DFT results

Task: estimate the HSE06+SOC result for In0.125Ga0.875As/GaAs on GaAs(110).
Answer: electron barrier from the first layer into the second 0.121 eV, hole barrier from the first layer into the second 0.0762 eV, theoretical first layer's gap 1.11 eV and theoretical second layer's gap 1.30 eV

Q: What does r2SCAN+rVV10 with HSE06 band edges give for ZrS3 on MgAl2S4 (remark: this method failed a lab check: barrier for holes)?
A: The hole barrier from the lower sheet into the upper is 0.698 eV.

Task: estimate the HSE06+SOC result for the AlxGa1−xN (x = 0.25)–GaN heterointerface, strained to GaN (10−10) (remark: this method failed a lab check: barrier for holes).
Answer: hole barrier from the first layer into the second -0.158 eV

Q: What does r2SCAN+rVV10 give for Fddd TiGe2(010) on Pmmn Cu3Al(100)?
A: The work of separation is 2.40 J/m², the shortest distance across is 2.34 Å and the contact potential is -0.279 eV.

Q: What does r2SCAN+rVV10 with HSE06 band edges give for Fm-3m SrSe(100) on Ia-3 La2O3(110)?
A: The valence offset (film less substrate) is 1.38 eV and the conduction offset (film less substrate) is -0.594 eV.

Q: What does r2SCAN+rVV10 with HSE06 band edges give for a CH/PtTeSe van der Waals heterostructure?
A: The electron barrier from the lower sheet into the upper is 3.38 eV.

Q: What does HSE06 with r2SCAN's spin-orbit shift give for a MoxW1−xS2 (x = 0.25)/PtSeTe van der Waals heterostructure?
A: The theoretical lower sheet's gap is 1.13 eV and the theoretical upper sheet's gap is 2.05 eV.

Task: estimate the r2SCAN+rVV10 with HSE06 band edges result for Fm-3m BaO(100) on P212121 BaSiO3(001).
Answer: valence offset (film less substrate) 1.64 eV and conduction offset (film less substrate) -1.59 eV

Q: What does r2SCAN+rVV10 with HSE06 band edges give for Pm-3m HoRh(100) on Pnma Ba3GeO(010) (remark: this method failed a lab check: a barrier's change between two metals on one substrate; 4f levels left out)?
A: The electron barrier is 0.995 eV and the hole barrier is -0.414 eV.

Task: estimate the r2SCAN+rVV10 result for Fm-3m Cu(100) on P63/mmc Hf(10-10).
Answer: work of separation 3.68 J/m², shortest distance across 2.54 Å and contact potential 0.671 eV

Task: estimate the r2SCAN+rVV10 result for rhombohedral AlF3(10-11) with a hexagonal MoSe2(0001) overlayer.
Answer: work of separation 0.168 J/m², shortest distance across 3.06 Å and interface dipole -0.264 eV

Q: What does r2SCAN+rVV10 with HSE06 band edges give for monolayer PdSe2 on VN(100) (remark: this method failed a lab check: a barrier's change between two contacts, against spectra)?
A: The electron barrier is 0.511 eV and the hole barrier is 1.73 eV.